[RPBE//r²SCAN+rVV10] amorphous Ta2O5 surface with an OH density of 4.7 nm⁻², reaction O-H* + AlCl3 → O-AlCl2* + HCl (first ligand exchange), periodic surface cell, 1.27 nm² (remark: r2SCAN+rVV10 missed its lab check on barriers; a higher saddle may lie on the way; one patch of a glass that a learned potential made): transition state energy with respect to the isolated reactants = -0.63 eV, reverse activation energy from an intermediate = 0.51 eV
[DFT-r2SCAN] tungsten mononitride (Pm-3m), La dopant on a W site, Δμ_i ≤ 0 and vacancy E_f ≥ 0 as the only bounds on the rich limits, no limits from other compounds (remark: not checked against measurements): dissolution energy of La from bulk La (W-rich) = 4.18 eV, dissolution energy of La from bulk La (N-rich) = 3.22 eV
[PBEsol ΔSCF on r²SCAN+rVV10 geometries] hydroxylated monoclinic HfO2(-111) surface (2.3 terminal OH/nm², 2.3 bridging OH/nm²), C atom (in C8H10O2Ru; bonded to 2 H, C and Ru; one of 2 alike) of the adsorbed product of the step Ru(dmbd)(CO)3 → Ru(dmbd)(CO)2* + CO (dmbd = 2,3-dimethylbutadiene), adsorption density 0.76 nm⁻² (remark: its lab check passed, but had no case like this; the product may have lower forms): E_B(C 1s) (adsorbate-free surface E_vac = 0, calibrated to one experimental line) = 288.72 eV
[DFT-r2SCAN] palladium at the coincidence-lattice interface of rhodium (111) with the oxygen-terminated (0001) face of α-quartz SiO2, interfacial solute density of one atom per 0.81 nm², 13:4 surface cells in coincidence at 13.9°, SiO2 side strained by -1.5% and -1.5% (remark: not checked against measurements; an idealized interface, with no sites tried inside the SiO2; the host has moments that may be an artifact; the fracture surfaces are metastable; the bare oxygen-rich face may have a lower form): E_seg,FS (solute, bulk Rh substitutional site to Rh fracture surface, negative if bound) = -1.05 eV
[HSE06 on r²SCAN geometries] amorphous In-Ga-Zn oxide (In:Ga:Zn = 1:4:1), Ga atom (neighbours O at 1.83, 1.87 and 1.88 Å; H at 1.60 Å; nearest metal Ga at 3.04 Å; 1.6 Å from the defect) at an O vacancy holding one H (charge -1; as H on metal; the missing O was bonded to 1 In, 1 Ga and 1 Zn; nearest metals Ga at 1.7 Å, In at 2.0 Å, Zn at 2.2 Å, Ga at 3.2 Å and Ga at 3.7 Å) (remark: such values missed their lab check; a learned potential made the glass; metals trap two of the electrons, and in HSE06 such forms are almost never as stable as charge +1): gallium-71 quadrupolar coupling C_Q = 15.7 MHz, quadrupole asymmetry parameter η = 0.48
[rev-vdW-DF2//r²SCAN+rVV10] 24.6 O atoms nm⁻² on initially bare CoSi2(111) ending in a Si-Co-Si trilayer, 1.10 nm^2 surface supercell (remark: a rebuilt layer, which a real surface needn't reach; the slab may be too thin): E_vac − E_F = 5.38 eV, work function change relative to the unmodified surface = 0.08 eV
[LAK on r²SCAN geometries] a-Ga-Zn-O (cation ratio Ga:Zn = 5:1), O atom (bonded to 3 Ga at 1.80 to 1.93 Å), melt-quench model no. 4, without defects (remark: such values missed their lab check; a learned potential made the glass): electric quadrupole coupling constant C_Q of the O-17 nucleus = 5.63 MHz
[DFT-r2SCAN] platinum (Fm-3m), interstitial He atom, energetically preferred site, He with 2 neighboring Pt (remark: run without spin, though r2SCAN would give the crystal moments): minimum He-Pt distance = 1.80 Å, d(He–nearest ideal Pt site) = 1.40 Å
[DFT-HSE06] H-decorated O vacancy near the interface of amorphous HfO2 on amorphous In2O3, z = 0.6 Å into amorphous In2O3, with z = 0 at interface 1 (remark: one site in one model; includes a wider rearrangement of the stack; a lower structure may be missing; the passivant doesn't stay bonded at the defect; its depth differs with its charge; not checked against measurements): energy of reaction for passivation, atoms referenced to H2 molecules, Fermi energy at midgap of a-In2O3 (negative = exothermic) = -2.13 eV
[DFT-r2SCAN] amorphous In-Zn oxide (In:Zn = 1:2), O atom (bonded to 1 In and 3 Zn; 3.96 Å from the defect) at interstitial H (charge +1; as a hydroxyl; nearest metals Zn at 2.4 Å, Zn at 2.4 Å, Zn at 2.5 Å, Zn at 2.6 Å and In at 2.6 Å) (remark: such values missed their lab check; a learned potential made the glass): electric quadrupole coupling constant C_Q of the O-17 nucleus = -1.82 MHz, quadrupole asymmetry parameter η = 0.82
[optB88-vdW//rev-vdW-DF2] reaction 2 MoOCl4(g) + 4 H2(g) + 4/3 NH3(g) → Mo2N(s) + 1/6 N2(g) + 8 HCl(g) + 2 H2O(g) (remark: this method missed its lab check, putting depositions too far uphill): electronic energy of reaction = 2.21 eV, Δ_rG at 200 °C, p_i = 1 bar for every gas = 0.15 eV, Δ_rG at 300 °C, p_i = 1 bar for every gas = -0.27 eV, Δ_rG at 400 °C, p_i = 1 bar for every gas = -0.69 eV
[binary-encounter-Bethe (BEB) theory on G0W0 levels//ωB97X-D3(BJ)] gaseous SnH2(OH2), name: aquadihydridotin (remark: not checked against measurements): total EI cross section (70 eV) = 8.20 Å², total EI cross section (100 eV) = 7.59 Å², total EI cross section (200 eV) = 5.67 Å², total EI cross section (500 eV) = 3.20 Å², total EI cross section (1000 eV) = 1.91 Å²
[rev-vdW-DF2] amorphous SiO2 with 4.1 OH per nm², band of the antisymmetric C-H stretch of CH3 bonded to O (6 modes per cell) at the reacting site before the step O-H* + O-Hf(OMe)3* → (O)2Hf(OMe)2* + MeOH (earlier: Hf(OMe)4 monomer binds at O-H and loses OMe as MeOH), 1.5 nm² cell (remark: such values missed their lab check in r2SCAN+rVV10; one small patch, and a learned potential made the glass): intensity-weighted mean harmonic frequency = 2970 cm-1
[HSE06 on r²SCAN geometries] tin-doped InSb (F-43m) with a dopant concentration of 4.5×10²⁰ atoms/cm³ (3.12% of the antimony replaced), neutral dopants in a periodic supercell, lattice constants fixed at the undoped r2SCAN+rVV10 values, without SOC (remark: not checked against measurements): penetration of the Fermi level into the valence band = 0.196 eV, conduction band edge energy measured from the Fermi level = 0.473 eV
[LAK on r²SCAN geometries] a-Ga-Zn-O (cation ratio Ga:Zn = 1:5), Zn atom (bonded to 4 O; 3.61 Å from the defect) (the lower in coupling of 2 such) at an O vacancy holding one H (charge -1; as H on metal; the missing O was bonded to 4 Zn; nearest metals Zn at 1.9 Å, Zn at 2.0 Å, Zn at 2.1 Å, Zn at 2.2 Å and Zn at 3.4 Å) (remark: such values missed their lab check; a learned potential made the glass; it may ionize in a larger cell; metals trap two of the electrons, and in HSE06 such forms are almost never as stable as charge +1): zinc-67 quadrupolar coupling C_Q = 18.5 MHz
[r²SCAN molecular dynamics] boron nitride, B primary knock-on atom (PKA), hexagonal BN structure, bonded to 3 N, 192-atom cell at 0 K, at r2SCAN+rVV10's lattice, kicked about 3° off [10-10], 59° from pointing at a bonded neighbour, on a line that passes 0.1 Å from the N atom 2.9 Å ahead (remark: not checked against measurements): threshold displacement energy for any permanent damage = 64.5 eV, displacement threshold energy E_d for creating a Frenkel pair of any atom = 64.5 eV